Simulation summary

| compound | space group | functional | average DOS within approximately ±0.4 eV of the Fermi level [states/eV per atom] |
|---|---|---|---|
| La2TiMoN4 | P-6m2 | r2SCAN | 0.250 |